DFT results

SnHfO₄ (space group Cmmm, #65), Bi substitutional on Sn (BiSn), 1-in-4 doping, with +1.6% equibiaxial strain parallel to (100), a {110} plane of the underlying tetragonal lattice; revPBE (remark: doubtful: it includes the strain energy of another functional's geometry); substitutional energy: 2.3 eV
AlZrC₂ (space group P4/mmm, #123); DFT-PBEsol; unit-cell edge length a: 3.225 Å; c lattice constant: 4.426 Å; ρ_calc: 5.132 g/cc; average nearest-neighbor distance ⟨dNN⟩: 2.213 Å; shortest interatomic distance: 2.213 Å
AuAgLi₃F₅ (space group Imm2, #44); DFT-PBE (remark: doubtful); electronic density of states near the Fermi level (within about 0.4 eV): 0.173 states/eV per atom
orthorhombic NiGe (space group Pnma), (010) surface, 6.9 Å film; DFT (LDA) (remark: doubtful: it includes the strain energy of another functional's geometry); surface energy σ: 1.8 J/m²
SnTi₂ (space group P6₃/mmc, #194), (112̄0) facet, film 9.4 angstroms in thickness; DFT-PBEsol; WF: 4.4 eV
Al₅N₂P₂As (space group R3m, #160), (112̄0) facet, film 7.1 angstroms in thickness; RPBE; ionization energy: 5.0 eV
Na4Ni2AlGaF14 (space group C2/m); optB88-vdW (remark: not the ground state; doubtful: it includes the strain energy of another functional's geometry); E_mix (ref. Na₂NiAlF₇ and Na₂NiGaF₇, both Imma): 0.113 meV/atom
Li2TaNbO6 (space group R3), neutral Nb-on-Li antisite (site 2 of 2), 40-atom cell; HSE06@PBE; theoretical largest spacing between adjacent energy levels near the Fermi level: 3.553 eV; theoretical HOMO-LUMO energy gap ΔEHL: 1.460 eV
NiPtGeSi (space group P2₁/m, #11), (010) facet, film 7.1 angstroms in thickness; MACE-MPA-0 (machine-learned potential); surface energy σ: 1.3 J/m²
Ge₁₁Si (space group P1, #1), neutral Si antisite on the Ge site (SiGe) (site 3 of 11), Si-rich case, periodic cell with 36 atoms; LAK (remark: doubtful: it includes the strain energy of another functional's geometry); defect formation energy: 0.0 eV
Si₇Ge₆Sn (space group Cm, #8), neutral interstitial H atom (Hᵢ), 42-atom supercell, referenced to the pure elements; AM05 (remark: doubtful: it includes the strain energy of another functional's geometry); defect formation energy: 1.4 eV
TaVC₂ (space group R3̄m, #166), (112̄0) facet, film 6.2 angstroms in thickness; DFT-PBE; surface energy σ: 3.2 J/m²
InCsI₂ (space group P3̄m1, #164), (101̄0) facet, film 4.5 angstroms in thickness; HSE06@PBE; CBM depth below vacuum: 2.5 eV
ordered In₀.₅Al₀.₅P₀.₅Sb₀.₅ (space group P3m1, #156), neutral P antisite on the Al site (PAl), 36-atom supercell, referenced to the pure elements; DFT-PBE (remark: doubtful: it includes the strain energy of another functional's geometry); defect formation energy: 1.9 eV
ZrTi₂S₆ (space group P3̄m1, #164), neutral S vacancy (VS) (site 1 of 3), 36-atom supercell, referenced to the pure elements; PET-OMat-S+D3(BJ) (machine-learned potential); defect formation energy: 3.4 eV
rock-salt barium monoselenide (space group Fm3̄m, #225); PBEsol+D3; bulk modulus B: 41 GPa [measured: bulk modulus 39.6 GPa (298 K, isothermal)]